Crystal; Case; Method; Remark; Result
Ge–H bond cleavage in GeH3-H by HF2⁻ in aqueous solution; 3 extra explicit H2O, [etchant] = 1 M, direct route, no adduct; LC-ωPBE-D3(BJ)/SMD//B3LYP-D4; "this method missed its lab check; ωB97M-V's barriers for Ge and SiGe are far above those from measured etch rates"; "overall free-energy barrier ΔG‡ (25 °C, largest climb from the reactants or any earlier minimum) 134.2 kJ mol⁻¹; log10 of the reaction rate per bond in 1/s from the Eyring equation at 25 °C with 1 M etchant -10.7"
the aqueous cleavage of the Si-H bond of SiH(SiH3)2-H (a cluster model of silicon) by acid hydrolysis with H3O⁺; 3 further explicit waters, etchant at 1 mol/L, direct path with no adduct; ωB97M-V/SMD//B3LYP-D4; "this method missed its lab check; probably too high, as the hydronium must stay beside the bond"; "overall free-energy barrier ΔG‡ (25 °C, largest climb from the reactants or any earlier minimum) 138.9 kJ mol⁻¹; log10 of the reaction rate per bond in 1/s from the Eyring equation at 25 °C with 1 M etchant -11.5; log10 of the dilute-limit bimolecular TST rate constant per bond in M⁻¹ s⁻¹ at 25 °C -11.5"
aqueous cleavage of the Si-O bond of Si(CH3)3-OSi(OH)3 (a cluster model of a silylated oxide or low-k film) by two HF; adduct-free direct pathway, 1 M etchant as a preformed complex, 3 added explicit waters; r²SCAN-D4/SMD//B3LYP-D4; this method missed its lab check; "overall free-energy barrier ΔG‡ (25 °C, largest climb from the reactants or any earlier minimum) 86.8 kJ mol⁻¹; base-10 logarithm of the per-bond Eyring rate in s⁻¹ at 25 °C and a pre-associated etchant concentration of 1 mol L⁻¹ -2.4"
Si–N bond rupture upon HF attack on the silicon nitride model compound Si(NH2)3-NHSi(NH2)3 in aqueous media; 3 additional explicit waters, etchant concentration 1 mol/L, associative mechanism, alternative to the lowest-energy path located; r²SCAN-D4/SMD//B3LYP-D4; "this method missed its lab check; ωB97M-V's Si-N barriers are far below those from measured etch rates"; overall free-energy barrier ΔG‡ (25 °C, largest climb from the reactants or any earlier minimum) 53.5 kJ mol⁻¹
SiH(GeH3)2-GeH3 + CH3C(O)OOH reaction in water (Si-Ge bond oxidation, cluster model of SiGe); 1 M etchant, +3 explicit H2O, multi-step oxidation; ωB97M-V/C-PCM//B3LYP-D4; "this method missed its lab check; ωB97M-V's barriers for Ge and SiGe are far above those from measured etch rates"; "overall free-energy barrier ΔG‡ (25 °C, largest climb from the reactants or any earlier minimum) 131.5 kJ mol⁻¹; log10 of the reaction rate per bond in 1/s from the Eyring equation at 25 °C with 1 M etchant -10.2"
OH⁻ attack on a SiF3-OSi(OH)F2 cluster representing SiO2 with Si–O bond rupture in aqueous medium; 1 M etchant, 3 more waters treated explicitly, associative channel; PBE0-D3(BJ)/SMD//B3LYP-D4; this method missed its lab check; "overall free-energy barrier ΔG‡ (25 °C, largest climb from the reactants or any earlier minimum) 63.1 kJ mol⁻¹; log10 of the reaction rate per bond in 1/s from the Eyring equation at 25 °C with 1 M etchant 1.7"
Ge-H hydrolysis of Ge(GeH3)2(OH)-H by H2O (Ge cluster model, aqueous); model with 3 extra explicit waters, reacting directly in pure water without forming an adduct; ωB97M-V/C-PCM//B3LYP-D4; "this method missed its lab check; ωB97M-V's barriers for Ge and SiGe are far above those from measured etch rates"; "overall free-energy barrier ΔG‡ (25 °C, largest climb from the reactants or any earlier minimum) 175.6 kJ mol⁻¹; decadic logarithm of the Eyring–Polanyi rate per bond in s⁻¹ at 25 °C in neat water -18.0"
attack of two HF molecules in water that cleaves the Ge–Si bond of Ge(SiH3)(OH)2-SiH3 (a molecular model of SiGe); extra explicit H2O: 3, etchant: 1 mol/L, preassociated, mechanism: associative, path: alternative to lowest found; PBE0-D3(BJ)/SMD//B3LYP-D4; "this method missed its lab check; ωB97M-V's barriers for Ge and SiGe are far above those from measured etch rates"; overall free-energy barrier ΔG‡ (25 °C, largest climb from the reactants or any earlier minimum) 147.7 kJ mol⁻¹
splitting of the B–O bond of B(OH)F-OSi(OH)3 (a molecular model of borosilicate glass) on reaction with H3PO4 in water; 1 M etchant, 3 more waters treated explicitly, associative channel; r²SCAN-D4/SMD//B3LYP-D4; this method missed its lab check; "overall free-energy barrier ΔG‡ (25 °C, largest climb from the reactants or any earlier minimum) 44.3 kJ mol⁻¹; log10 of the reaction rate per bond in 1/s from the Eyring equation at 25 °C with 1 M etchant 5.0"
aqueous cleavage of the Si-C bond of Si(OH)3-C≡CH (a cluster model of a low-k film, as made or after a plasma) by water; alternative associative route rather than the lowest found, in neat water with 3 additional explicit waters; DLPNO-CCSD(T)/CBS//B3LYP-D4 plus ωB97M-V/SMD solvation; this method missed its lab check; overall free-energy barrier ΔG‡ (25 °C, largest climb from the reactants or any earlier minimum) 118.3 kJ mol⁻¹
reaction in water of the NH2O⁻ anion with the silicon nitride model compound Si(NH2)2F-NHSiH3 to break the Si–N bond; 1 M etchant, 3 more waters treated explicitly, associative channel; PBE0-D3(BJ)/SMD//B3LYP-D4; "this method missed its lab check; probably overstates the barrier, as another protonated group would leave first; ωB97M-V's Si-N barriers are far below those from measured etch rates"; "Gibbs free energy barrier at 25 °C (largest rise from the reactants or any preceding minimum, including off-path minima) 63.0 kJ mol⁻¹; log10 of the reaction rate per bond in 1/s from the Eyring equation at 25 °C with 1 M etchant 1.8"
oxidative attack of H2O2 together with HF on the Si–Si bond of the silicon model cluster Si(SiH3)F2-SiH3 in water; multi-step oxidation pathway, 3 extra explicit waters, 1 mol L⁻¹ pre-associated etchant; r²SCAN-D4/SMD//B3LYP-D4; this method missed its lab check; "overall free-energy barrier ΔG‡ (25 °C, largest climb from the reactants or any earlier minimum) 28.2 kJ mol⁻¹; base-10 logarithm of the per-bond Eyring rate in s⁻¹ at 25 °C and a pre-associated etchant concentration of 1 mol L⁻¹ 7.9"